BaSrNb2O6 (space group Fm-3m)
functional: HSE
remark: doubtful: the cell and its end members may not have kept one structure
energy of mixing from BaNbO3 and SrNbO3 in the Pm-3m structure: 3.578 meV/atom